Calculated properties

HSE06+SOC predicts that electrons as charge carriers in C18H26K2N2O4S4 (P-1) has a thermopower S with 1e+18 carriers/cm³ at 600 K of -726 μV/K, a thermopower S with 1e+19 carriers/cm³ at 600 K of -528 μV/K, a thermopower S with 1e+20 carriers/cm³ at 600 K of -328 μV/K and a thermopower S with 1e+21 carriers/cm³ at 600 K of -124 μV/K.

r²SCAN+SOC predicts that electrons as charge carriers in Bi2Ca4O (I4/mmm) (remark: The undoped crystal's own electrons and holes change the coefficient by 10 μV/K or more up to 10¹⁸ per cm³ at 900 K, and the second set's often at heavier doping and lower temperature too. Those values hang on the gap, and on giving electrons and holes the same relaxation time. r2SCAN usually makes a gap too narrow. HSE06 gives these bands a gap of 0.87 eV) has a maximum S²σ/τ at 300 K for abs(S) ≥ 100 μV/K of 2.7 ×10¹⁰ W/(m K² s), a maximum S²σ/τ at 600 K for abs(S) ≥ 100 μV/K of 8.2 ×10¹⁰ W/(m K² s) and a maximum S²σ/τ at 900 K for abs(S) ≥ 100 μV/K of 24 ×10¹⁰ W/(m K² s).

r²SCAN+SOC gives electrons in TlLuTe2 (R-3m) (remark: The undoped crystal's own electrons and holes change the coefficient by 10 μV/K or more up to 10¹⁸ per cm³ at 600 K and up to 10¹⁹ at 900 K, and the second set's often at heavier doping and lower temperature too. Those values hang on the gap, and on giving electrons and holes the same relaxation time. r2SCAN usually makes a gap too narrow. HSE06 gives these bands a gap of 0.79 eV) a (S²σ/τ)_max at T = 300 K of 28 ×10¹⁰ W/(m K² s), a (S²σ/τ)_max at T = 600 K of 56 ×10¹⁰ W/(m K² s) and a (S²σ/τ)_max at T = 900 K of 83 ×10¹⁰ W/(m K² s).

r²SCAN predicts that ordered ZnTe0.125Se0.875 (F-43m) has a Fröhlich effective mass for holes of 0.60 mₑ and an electron Fröhlich mass of 0.13 mₑ.